First-principles data

With r2SCAN+SOC, we obtain for a neutral vacancy on the carbon sublattice (site 2 of 2) in trigonal HfWC (P31m) (27-atom supercell, referenced to the pure elements) (remark: doubtful: it includes the strain energy of another functional's geometry) a formation energy of 2.7 eV. Calculations on a neutral vacancy on the copper sublattice (site 2 of 3) in monoclinic ZrCu9Zn2 (C2/m) (36-atom supercell, referenced to the pure elements) with PBEsol yield a formation energy of 1.1 eV. With MACE-MPA-0 (machine-learned potential), we obtain for a neutral Hf vacancy (6-fold site) in Hf3GeN2 (P63/mmc) (48-atom cell, from the pure elements) a formation energy of 2.6 eV. With r2SCAN+D3(BJ), we obtain for a neutral vacancy on the selenium sublattice (site 1 of 3) in monoclinic Sc6SnSe5 (C2/m) (36-atom supercell, referenced to the pure elements) (remark: doubtful: it includes the strain energy of another functional's geometry) a formation energy of 4.4 eV. Calculations on a neutral vacancy on the lanthanum sublattice (14-fold site) in orthorhombic La5Co2Ge (Fmmm) (32-atom supercell, referenced to the pure elements) with r2SCAN yield a formation energy of 0.6 eV. With HSE06, we obtain for a neutral vacancy on the oxygen sublattice (site 2 of 4) in monoclinic CuInW2O8 (P2) (24-atom supercell, referenced to the pure elements) a formation energy of 4.7 eV. With r2SCAN, we obtain for a neutral hydrogen interstitial defect in trigonal KCdSbCl6 (P312) (27-atom supercell, referenced to the pure elements) a formation energy of 1.6 eV. Calculations on a neutral vacancy on the bromine sublattice in tetragonal K3OBr (P4/mbm) (30-atom supercell, referenced to the pure elements) with PBEsol yield a formation energy of 4.1 eV. With r2SCAN+D3(BJ), we obtain for a neutral Ca vacancy (site 1 of 3) in Ca5VO6 (C2/m) (36-atom cell, from the pure elements) (remark: not the ground state; doubtful: it includes the strain energy of another functional's geometry) a formation energy of 3.4 eV. With r2SCAN, we obtain for a neutral native germanium interstitial in tetragonal Ge2Si3 (I-4m2) (Si-rich environment, 50 atoms per supercell) a formation energy of 4.6 eV. Calculations on a neutral Fr interstitial in FrMnO6At (P312) (27-atom cell, from the pure elements) with r2SCAN+rVV10 (remark: not the ground state; doubtful: it includes the strain energy of another functional's geometry) yield a formation energy of -2.6 eV. Calculations on a neutral vacancy on the magnesium sublattice (site 1 of 2) in monoclinic Mg3HfTi2N6 (C2/m) (48-atom supercell, referenced to the pure elements) with r2SCAN yield a formation energy of 5.7 eV. Calculations on a neutral Ca interstitial in CaLa6Te8 (I4/mmm) (30-atom cell, from the pure elements) with mBEEF (remark: doubtful: it includes the strain energy of another functional's geometry) yield a formation energy of -1.1 eV. With GAM, we obtain for a neutral vacancy on the niobium sublattice (site 2 of 2) in monoclinic TaNbP2 (C2) (36-atom supercell, referenced to the pure elements) (remark: doubtful: it includes the strain energy of another functional's geometry) a formation energy of 4.9 eV. Calculations on a neutral scandium-on-magnesium antisite defect in rhombohedral Mg2ScAu4Al (R-3m) (32-atom supercell, referenced to the pure elements) with OFR2 (remark: doubtful: it includes the strain energy of another functional's geometry) yield a formation energy of -0.6 eV. With LDA, we obtain for a neutral vacancy on the copper sublattice (6-fold site) in cubic LaCu5 (F-43m) (La-rich environment, 24 atoms per supercell) (remark: doubtful: it includes the strain energy of another functional's geometry) a formation energy of 0.7 eV.